Computed values

[HSE06 on r2SCAN geometries] non-crystalline In-Zn oxide of metal composition In:Zn = 1:1, Zn atom (bonded to 4 O; 3.91 Å from the defect) at interstitial H (charge -1; as H on metal; nearest metals Zn at 1.6 Å, In at 2.0 Å, In at 2.7 Å, Zn at 2.7 Å and Zn at 2.8 Å) (remark: such values missed their lab check; a learned potential made the glass; usually not the lowest form at this charge; includes a lasting rearrangement of the glass): ⁶⁷Zn quadrupole coupling C_Q (eQV_zz/h) = -22.8 MHz
[LAK on r2SCAN geometries] amorphous mixed oxide of indium, gallium and zinc in the atomic proportions 1:1:4, Zn atom (bonded to 4 O at 1.95 to 2.02 Å), defect-free, quenched sample 5 (remark: such values missed their lab check; a learned potential made the glass): ⁶⁷Zn quadrupole coupling C_Q (eQV_zz/h) = -8.7 MHz
[r2SCAN with semicore states] non-crystalline In-Zn oxide of metal composition In:Zn = 1:5, Zn atom (bonded to 3 O at 1.89 to 1.97 Å), defect-free, quenched sample 6 (remark: such values missed their lab check; a learned potential made the glass): ⁶⁷Zn quadrupole coupling C_Q (eQV_zz/h) = 46.8 MHz
[LAK on r2SCAN geometries] non-crystalline In-Zn oxide of metal composition In:Zn = 1:3, Zn atom (bonded to 4 O; 2.81 Å from the defect) at an O vacancy (charge +2; the missing O was bonded to 1 In and 3 Zn; nearest metals Zn at 2.1 Å, Zn at 2.1 Å, In at 2.5 Å, Zn at 2.8 Å and In at 3.3 Å) (remark: such values missed their lab check; a learned potential made the glass): ⁶⁷Zn quadrupole coupling C_Q (eQV_zz/h) = 33.4 MHz
[r²SCAN] non-crystalline Ga-Zn oxide of metal composition Ga:Zn = 1:1, Zn atom (with a share of the trapped electrons; neighbours O at 1.96, 2.10 and 2.13 Å; nearest metal Ga at 2.59 Å; 1.66 Å from the defect) at an O vacancy (charge 0; the missing O was bonded to 2 Ga and 1 Zn; nearest metals Ga at 1.6 Å, Zn at 1.7 Å, Ga at 2.8 Å, Zn at 3.0 Å and Ga at 3.2 Å) (remark: such values missed their lab check; a learned potential made the glass): ⁶⁷Zn quadrupole coupling C_Q (eQV_zz/h) = 29.2 MHz, EFG asymmetry parameter η = 0.84
[HSE06 on r2SCAN geometries] non-crystalline Ga-Zn oxide of metal composition Ga:Zn = 1:5, Zn atom (bonded to 4 O; 2.81 Å from the defect) at an O vacancy holding one H (charge +1; as H on metal; the missing O was bonded to 1 Ga and 3 Zn; nearest metals Zn at 1.9 Å, Ga at 2.0 Å, Zn at 2.0 Å, Zn at 2.4 Å and Zn at 3.1 Å) (remark: such values missed their lab check; a learned potential made the glass): ⁶⁷Zn quadrupole coupling C_Q (eQV_zz/h) = 17.3 MHz
[r²SCAN] amorphous mixed oxide of indium, gallium and zinc in the atomic proportions 1:4:1, Zn atom (bonded to 5 O; 2.64 Å from the defect) at interstitial H (charge +1; as a hydroxyl; nearest metals Ga at 2.3 Å, Ga at 2.4 Å, Zn at 2.5 Å, Zn at 2.6 Å and Ga at 3.1 Å) (remark: such values missed their lab check; a learned potential made the glass): ⁶⁷Zn quadrupole coupling C_Q (eQV_zz/h) = 9.9 MHz, EFG asymmetry parameter η = 0.09
[r2SCAN with semicore states] amorphous mixed oxide of indium, gallium and zinc in the atomic proportions 3:2:1, Zn atom (bonded to 4 O at 1.93 to 2.20 Å), defect-free, quenched sample 5 (remark: such values missed their lab check; a learned potential made the glass): ⁶⁷Zn quadrupole coupling C_Q (eQV_zz/h) = -27.6 MHz
[r2SCAN with semicore states] amorphous mixed oxide of indium, gallium and zinc in the atomic proportions 5:1:6, Zn atom (bonded to 5 O at 1.99 to 2.27 Å) (the higher in coupling of 2 such), defect-free, quenched sample 6 (remark: such values missed their lab check; a learned potential made the glass): ⁶⁷Zn quadrupole coupling C_Q (eQV_zz/h) = 14.6 MHz
[HSE06 on r2SCAN geometries] amorphous mixed oxide of indium, gallium and zinc in the atomic proportions 3:1:1, Zn atom (bonded to 3 O and 1 H; to 4 O without the defect; 1.81 Å from the defect) at an O vacancy holding one H (charge -1; as H on metal; the missing O was bonded to 2 In and 2 Zn; nearest metals Zn at 1.8 Å, Zn at 1.9 Å, In at 2.1 Å, In at 2.6 Å and Zn at 3.7 Å) (remark: such values missed their lab check; a learned potential made the glass; it may ionize in a larger cell; metals trap two of the electrons, and in HSE06 such forms are almost never as stable as charge +1): ⁶⁷Zn quadrupole coupling C_Q (eQV_zz/h) = 28.4 MHz
[HSE06 on r2SCAN geometries] amorphous mixed oxide of indium, gallium and zinc in the atomic proportions 2:1:3, Zn atom (bonded to 5 O; 3.80 Å from the defect) at an O vacancy holding one H (charge -1; as H on metal; the missing O was bonded to 2 In and 2 Zn; nearest metals Zn at 1.5 Å, In at 1.7 Å, Zn at 2.1 Å, In at 2.5 Å and In at 3.5 Å) (remark: such values missed their lab check; a learned potential made the glass; it may ionize in a larger cell; metals trap two of the electrons, and in HSE06 such forms are almost never as stable as charge +1): ⁶⁷Zn quadrupole coupling C_Q (eQV_zz/h) = -21.6 MHz
[HSE06 on r2SCAN geometries] amorphous In-Ga-Zn oxide (In:Ga:Zn = 1:3:6), Zn atom (bonded to 4 O; 3.70 Å from the defect) at an O vacancy with one H 3.6 Å away (charge -1; as H on metal; the missing O was bonded to 4 Zn; the metals nearest to the vacant site are Zn at 1.6 Å, In at 1.6 Å, Zn at 1.9 Å, Zn at 3.3 Å and Zn at 3.5 Å) (remark: such values missed their lab check; a learned potential made the glass; metals trap two of the electrons, and in HSE06 such forms are almost never as stable as charge +1): ⁶⁷Zn quadrupole coupling C_Q (eQV_zz/h) = 18.1 MHz
[r2SCAN with semicore states] non-crystalline In-Zn oxide of metal composition In:Zn = 1:2, Zn atom (bonded to 4 O at 1.98 to 2.06 Å), defect-free, quenched sample 6 (remark: such values missed their lab check; a learned potential made the glass): ⁶⁷Zn quadrupole coupling C_Q (eQV_zz/h) = 17.2 MHz
[r2SCAN with semicore states] amorphous mixed oxide of indium, gallium and zinc in the atomic proportions 1:1:2, Zn atom (bonded to 4 O at 1.90 to 2.10 Å), defect-free, quenched sample 7 (remark: such values missed their lab check; a learned potential made the glass): ⁶⁷Zn quadrupole coupling C_Q (eQV_zz/h) = -20.5 MHz
[r2SCAN with semicore states] amorphous mixed oxide of indium, gallium and zinc in the atomic proportions 2:3:1, Zn atom (bonded to 4 O at 1.93 to 1.99 Å), defect-free, quenched sample 4 (remark: such values missed their lab check; a learned potential made the glass): ⁶⁷Zn quadrupole coupling C_Q (eQV_zz/h) = -14.7 MHz
[LAK on r2SCAN geometries] amorphous In-Ga-Zn oxide (In:Ga:Zn = 2:1:2), Zn atom (bonded to 5 O at 1.97 to 2.46 Å), defect-free, quenched sample 7 (remark: such values missed their lab check; a learned potential made the glass): ⁶⁷Zn quadrupole coupling C_Q (eQV_zz/h) = -19.6 MHz
[HSE06 on r2SCAN geometries] amorphous Ga-Zn oxide (Ga:Zn = 5:1), Zn atom (bonded to 5 O; to 4 O without the defect; 3.92 Å from the defect) at interstitial H (charge -1; as H on metal; nearest metals Ga at 1.5 Å, Ga at 2.4 Å, Ga at 2.6 Å, Ga at 3.0 Å and Ga at 3.1 Å) (remark: such values missed their lab check; a learned potential made the glass; usually not the lowest form at this charge; the sign means little, as η is near 1): ⁶⁷Zn quadrupole coupling C_Q (eQV_zz/h) = -33.0 MHz
[LAK on r2SCAN geometries] non-crystalline Ga-Zn oxide of metal composition Ga:Zn = 1:2, Zn atom (bonded to 4 O; 2.59 Å from the defect) at interstitial H (charge +1; as a hydroxyl; nearest metals Ga at 2.5 Å, Zn at 2.6 Å, Zn at 2.7 Å, Ga at 2.8 Å and Zn at 3.0 Å) (remark: such values missed their lab check; a learned potential made the glass; includes a lasting rearrangement of the glass): ⁶⁷Zn quadrupole coupling C_Q (eQV_zz/h) = 33.2 MHz
[HSE06 on r2SCAN geometries] InGaZnO4 in the amorphous phase, Zn atom (bonded to 5 O; to 4 O without the defect; 3.17 Å from the defect) at an O vacancy holding one H (charge -1; as H on metal; the missing O was bonded to 2 Ga and 1 Zn; nearest metals Ga at 1.4 Å, Zn at 1.9 Å, Ga at 2.3 Å, Ga at 3.0 Å and Zn at 3.4 Å) (remark: such values missed their lab check; a learned potential made the glass; it may ionize in a larger cell; metals trap two of the electrons, and in HSE06 such forms are almost never as stable as charge +1): ⁶⁷Zn quadrupole coupling C_Q (eQV_zz/h) = 20.9 MHz
[HSE06 on r2SCAN geometries] amorphous In-Zn oxide (In:Zn = 2:1), Zn atom (bonded to 4 O; 3.60 Å from the defect) at interstitial H (charge -1; as a hydroxyl; nearest metals Zn at 2.1 Å, Zn at 2.4 Å, In at 2.7 Å, In at 2.8 Å and In at 2.9 Å) (remark: such values missed their lab check; a learned potential made the glass; it may ionize in a larger cell; metals trap two of the electrons, and in HSE06 such forms are almost never as stable as charge +1): ⁶⁷Zn quadrupole coupling C_Q (eQV_zz/h) = -23.6 MHz
[r2SCAN with semicore states] non-crystalline Ga-Zn oxide of metal composition Ga:Zn = 2:1, Zn atom (bonded to 3 O at 1.90 to 1.94 Å), defect-free, quenched sample 3 (remark: such values missed their lab check; a learned potential made the glass): ⁶⁷Zn quadrupole coupling C_Q (eQV_zz/h) = 51.6 MHz
[r2SCAN with semicore states] non-crystalline In-Zn oxide of metal composition In:Zn = 5:1, Zn atom (bonded to 4 O at 1.92 to 2.09 Å), defect-free, quenched sample 3 (remark: such values missed their lab check; a learned potential made the glass): ⁶⁷Zn quadrupole coupling C_Q (eQV_zz/h) = 24.4 MHz
[HSE06 on r2SCAN geometries] amorphous mixed oxide of indium, gallium and zinc in the atomic proportions 1:3:2, Zn atom (bonded to 4 O; 2.58 Å from the defect) at interstitial H (charge -1; as a hydroxyl; nearest metals Zn at 2.6 Å, Zn at 2.7 Å, Ga at 2.7 Å, In at 2.8 Å and Ga at 2.9 Å) (remark: such values missed their lab check; a learned potential made the glass; metals trap two of the electrons, and in HSE06 such forms are almost never as stable as charge +1): ⁶⁷Zn quadrupole coupling C_Q (eQV_zz/h) = 29.8 MHz
[HSE06 on r2SCAN geometries] amorphous mixed oxide of indium, gallium and zinc in the atomic proportions 2:1:1, Zn atom (bonded to 5 O; 3.93 Å from the defect) at an O vacancy (charge +2; the missing O was bonded to 3 In and 1 Zn; nearest metals In at 2.2 Å, In at 2.4 Å, In at 2.4 Å, Zn at 2.9 Å and Ga at 3.5 Å) (remark: such values missed their lab check; a learned potential made the glass; includes a lasting rearrangement of the glass): ⁶⁷Zn quadrupole coupling C_Q (eQV_zz/h) = -17.2 MHz
[r²SCAN] amorphous mixed oxide of indium, gallium and zinc in the atomic proportions 5:1:3, Zn atom (bonded to 4 O; 3.45 Å from the defect) at an O vacancy holding two H (charge 0; as two H on metals; the missing O was bonded to 2 In, 1 Ga and 1 Zn; nearest metals Zn at 2.1 Å, Ga at 2.1 Å, In at 2.2 Å, In at 2.3 Å and In at 3.4 Å) (remark: such values missed their lab check; a learned potential made the glass): ⁶⁷Zn quadrupole coupling C_Q (eQV_zz/h) = 25.9 MHz, EFG asymmetry parameter η = 0.74
[HSE06 on r2SCAN geometries] amorphous mixed oxide of indium, gallium and zinc in the atomic proportions 10:1:1, Zn atom (bonded to 4 O; 3.66 Å from the defect) at an O vacancy holding one H (charge -1; as H on metal; the missing O was bonded to 3 In and 1 Zn; nearest metals In at 2.1 Å, In at 2.1 Å, Zn at 2.2 Å, In at 2.6 Å and Zn at 3.7 Å) (remark: such values missed their lab check; a learned potential made the glass; it may ionize in a larger cell; metals trap two of the electrons, and in HSE06 such forms are almost never as stable as charge +1): ⁶⁷Zn quadrupole coupling C_Q (eQV_zz/h) = 21.4 MHz